Compound; Case; Functional; Remark; Result
the aqueous cleavage of the Si-H bond of SiH(SiH3)F-H (a cluster model of silicon) by HF; 3 further explicit waters, etchant at 1 mol/L, associative path; PBE0-D3(BJ)/SMD//B3LYP-D4; this method missed its lab check; "free energy of the pre-reaction complex with respect to the isolated reactants at 25 °C 27.4 kJ mol⁻¹; G_rel of the intermediate (adduct, 25 °C, separated reactants as reference) 32.5 kJ mol⁻¹; G_rel of the second TS (Si–H bond rupture with H transfer, 25 °C, zero at the isolated reactants) 51.4 kJ mol⁻¹; ΔG(separated reactants → product complex) at 25 °C -51.5 kJ mol⁻¹"
scandium–oxygen bond rupture by the combined action of HF and H3O⁺ in water for the Sc(OH)2(H2O)–OSi(OH)3 cluster representing scandium silicate; 3 further explicit waters, etchant at 1 mol/L, its parts already together, a path on which the metal first binds the new group; ωB97M-V/SMD//B3LYP-D4; "this method missed its lab check; includes the metal's uptake of water; the metal may hold too few waters; forms with a further bridge, which can be much lower, were left out"; "free energy of the pre-reaction complex with respect to the isolated reactants at 25 °C -129.4 kJ mol⁻¹; free energy of the Sc–F bond-forming transition state TS1 relative to the isolated reactants at 25 °C -103.0 kJ mol⁻¹; G(first intermediate) − G(separated reactants) at 25 °C (intermediate with the bond intact and a new non-water group on the metal) -157.8 kJ mol⁻¹; Gibbs free energy of TS2 (2 H transfers) relative to the separated reactants at 25 °C -112.5 kJ mol⁻¹; G_rel of intermediate 2 after coordination of a new non-water ligand to the metal and before bond cleavage (25 °C, reference: separated reactants) -128.0 kJ mol⁻¹; Gibbs free energy of TS3 (Sc-O bond cleavage) relative to the separated reactants at 25 °C -106.1 kJ mol⁻¹"
the aqueous cleavage of the Si-Ge bond of SiH2(OH)-GeH3 (a cluster model of SiGe) by NH2O⁻; 3 further explicit waters, etchant at 1 mol/L, associative path; r²SCAN-D4/SMD//B3LYP-D4; this method missed its lab check; "free energy of the pre-reaction complex with respect to the isolated reactants at 25 °C -19.1 kJ mol⁻¹; Gibbs free energy difference ΔG at 25 °C of transition state 1 (Si-O formation accompanied by H transfer) with respect to the sum of the isolated reactants 11.8 kJ mol⁻¹; ΔG of the first intermediate (adduct) vs. separated reactants at 25 °C -12.0 kJ mol⁻¹; ΔG_TS2 relative to the free reactants (Si-Ge breaking, T = 25 °C) -4.8 kJ mol⁻¹; ΔG of the second intermediate vs. separated reactants (bond broken, new group bound to the center, 25 °C) -27.4 kJ mol⁻¹; ΔG(TS3, H transfer) vs. separated reactants at 25 °C -23.6 kJ mol⁻¹"
aqueous oxidation of the Si-Ge bond of SiH2-Ge on an edge of a ten-atom cage cut from silicon and capped with H, as on a (100) face, with Si elsewhere (a cluster model of SiGe) by peracetic acid; 3 further explicit waters, etchant at 1 mol/L, one-step oxidation; LC-ωPBE-D3(BJ)/SMD//B3LYP-D4; this method missed its lab check; "free energy of the pre-reaction complex with respect to the isolated reactants at 25 °C 20.1 kJ mol⁻¹; ΔG(separated reactants → product complex) at 25 °C -376.1 kJ mol⁻¹"
Ge-Ge bond cleavage by F⁻ in the germanium cluster model GeH2(GeH3)-GeH3 in water; no further explicit waters, etchant at 1 mol/L, direct path with no adduct; LC-ωPBE-D3(BJ)/SMD//B3LYP-D4; "this method missed its lab check; with so few waters the separated reactants lie too high, so the etchant seems too reactive"; "free energy of the pre-reaction complex with respect to the isolated reactants at 25 °C 18.0 kJ mol⁻¹; ΔG(separated reactants → product complex) at 25 °C 81.3 kJ mol⁻¹"
Si-N bond cleavage in Si(NHSiH3)2(OH)-NHSiH3 (silicon nitride cluster model) by CH3COOH in water; 3 further explicit waters, etchant at 1 mol/L, associative path; ωB97M-V/C-PCM//B3LYP-D4; this method missed its lab check; "free energy of the pre-reaction complex with respect to the isolated reactants at 25 °C 25.1 kJ mol⁻¹; free energy of the Si–O bond-forming transition state TS1 relative to the isolated reactants at 25 °C 65.4 kJ mol⁻¹; G_rel of the intermediate (adduct, 25 °C, separated reactants as reference) 29.3 kJ mol⁻¹; ΔG_TS2 relative to the free reactants (Si-N breaking, T = 25 °C) 37.3 kJ mol⁻¹; ΔG(separated reactants → product complex) at 25 °C 10.3 kJ mol⁻¹"
cleavage of Si(SiH3)2(OH)-H at the Si-H bond by F⁻ in the presence of NH4⁺ in aqueous solution, as a model of silicon; 3 further explicit waters, etchant at 1 mol/L, its parts already together, associative path; LC-ωPBE-D3(BJ)/SMD//B3LYP-D4; this method missed its lab check; "free energy of the pre-reaction complex with respect to the isolated reactants at 25 °C 17.9 kJ mol⁻¹; free energy of the Si–F bond-forming transition state TS1 relative to the isolated reactants at 25 °C 45.6 kJ mol⁻¹; G_rel of the intermediate (adduct, 25 °C, separated reactants as reference) 33.7 kJ mol⁻¹; G_rel of the second TS (Si–H bond rupture with H transfer, 25 °C, zero at the isolated reactants) 78.4 kJ mol⁻¹; ΔG(separated reactants → product complex) at 25 °C -41.7 kJ mol⁻¹"
the aqueous cleavage of the Si-O bond of Si(NH2)3-OSiH3 (a cluster model of silicon oxynitride) by F⁻ with NH4⁺; 3 further explicit waters, etchant at 1 mol/L, its parts already together, associative path; r²SCAN-D4/SMD//B3LYP-D4; this method missed its lab check; "free energy of the pre-reaction complex with respect to the isolated reactants at 25 °C 25.0 kJ mol⁻¹; Gibbs free energy difference ΔG at 25 °C of transition state 1 (Si-O formation accompanied by H transfer) with respect to the sum of the isolated reactants 53.3 kJ mol⁻¹; ΔG of the first intermediate (adduct) vs. separated reactants at 25 °C -10.4 kJ mol⁻¹; relative free energy of the second transition structure (H transfer) at 25 °C, with the sum of the isolated reactants set to zero -4.0 kJ mol⁻¹; Gibbs energy ΔG of the 2nd intermediate (addition complex) relative to the infinitely separated reactants at 25 °C -28.3 kJ mol⁻¹; TS3 free energy referenced to the free reactants (Si-F bond making, 25 °C) 18.4 kJ mol⁻¹"